First-principles data

rhombohedral CsNbO3 in R3m, No. 160 / mBEEF (remark: doubtful) / mh* (harmonic average over directions): 2.803 m_0
triclinic Rb4BeAsP in P1, No. 1 / MS1 (remark: doubtful) / mh* (harmonic average over directions): 2.079 m_0
GeTiO3 in P4mm, at 8 GPa / OFR2 / mh* (harmonic average over directions): 0.546 m_0
triclinic C22H10Cl4N2 in P-1, No. 2, pressure: 4 GPa / rVV10 (remark: doubtful) / mh* (harmonic average over directions): 1.436 m_0
triclinic C3H5N9 in P-1, No. 2 / DFT-LDA / mh* (harmonic average over directions): 5.491 m_0
monoclinic MgGa2Se2S2 in C2, No. 5, cell parameters taken from MgAl2Se2S2 / DFT-LDA (remark: doubtful) / mh* (harmonic average over directions): 0.437 m_0
rhombohedral LaAlP2O6 in R-3m, No. 166 / r2SCAN+D4 (remark: doubtful) / mh* (harmonic average over directions): 1.982 m_0
triclinic Au5YS4 in P-1, No. 2 / DFT (PBEsol) / mh* (harmonic average over directions): 0.712 m_0
monoclinic C10H24P2O4 in C2/m, No. 12, -2% axial strain in the [001] direction / rVV10 (remark: doubtful) / mh* (harmonic average over directions): 3.051 m_0
1T-PtS2, (10-10)-plane biaxial strain: +1% / rVV10 (remark: doubtful) / mh* (harmonic average over directions): 0.749 m_0
wurtz-kesterite Ag2ZnSiS4 / GLLB-SC / mh* (harmonic average over directions): 0.944 m_0
trigonal Sr3Al3Si2SbO14 in P321, No. 150 / hybrid DFT (HSE06) (remark: doubtful) / mh* (harmonic average over directions): 5.303 m_0